DFT results

transition-state theory on optB88-vdW//r2SCAN+rVV10 run on amorphous HfO2 with 6.7 OH per nm², trimethylindium adsorbed on a full inhibitor layer of butanethiol (bound by BuSH + OH* → C4H9S* + H2O; 3.3 per nm²), less one molecule per cell,, 1.19 nm² cell (remark: not checked against measurements; one patch of a glass that a learned potential made; with estimated vibrations) finished: Arrhenius activation energy of molecular desorption (250 °C) = 1.06 eV, log10 of the rate constant of molecular desorption in s⁻¹ (150 °C) = 6.2, log10 of the rate constant of molecular desorption in s⁻¹ (250 °C) = 8.6, log10 of the rate constant of molecular desorption in s⁻¹ (350 °C) = 10.2